amorphous Ga-Zn-O with Ga:Zn = 2:1, Ga atom (bonded to 5 O; 3.58 Å from the defect) at interstitial H (charge -1; as H on metal; nearest metals Ga at 1.5 Å, Ga at 3.3 Å, Zn at 3.3 Å, Ga at 3.3 Å and Ga at 3.4 Å)
functional: LAK on r2SCAN geometries
remark: such values missed their lab check; a learned potential made the glass; usually not the lowest form at this charge; includes a lasting rearrangement of the glass
⁷¹Ga quadrupole coupling constant (C_Q): 14.1 MHz

bare GaN(101̄0) surface, reaction Ga(CH3)3(g) → Ga(CH3)2* + CH3* (dissociative adsorption; Ga(CH3)2 goes to the N atom and CH3 to the B atom) at two bonded surface atoms (bare B and bare N), 1.32 nm² surface cell
functional: r2SCAN+rVV10
remark: not checked against measurements
pre-reaction adsorption energy, negative when bound: -1.46 eV
energy of reaction, from isolated reactants to product: -1.21 eV

intermediate in the gas-phase ligand-exchange reaction Mo(CH₂CHCH₂)₄ + AlH₃ → MoH(CH₂CHCH₂)₃ + AlH₂(CH₂CHCH₂), singlet, with both the reactant and the product bonds
functional: ωB97X-D3(BJ)
S − ΣS(free reactants) at 298 K, 1 bar: -129.4 J/(mol K)
additional inter-reactant Mo–Al bond distance: 3.35 Å
Mayer bond index of the additional Mo–Al bond joining the two reactants: 0.23
sum of Hirshfeld charges on the atoms of the first reactant: 0.16 e

zinc-blende BN, B_N center, charge state -1, total spin 1/2, approximate point group C3v
functional: r2SCAN on HSE06 geometries
spin population summed over all B atoms: 0.78 electrons
spin population summed over all N atoms: 0.22 electrons